Simulation summary

Task: estimate the PBE+D3(BJ) result for ordered HTa0.5Nb0.5S3 in R3.
Answer: DOS near E_F (about ±0.2 eV) 0.239 states/eV per atom